Computed values

| crystal | space group | functional | enthalpy of mixing ΔH_mix from the R3 end members CsYIn2Cl6 and CsYIn2Br6 [meV atom⁻¹] |
|---|---|---|---|
| triclinic CsYIn2Br3Cl3 | P1 | MS1 | -1.325 |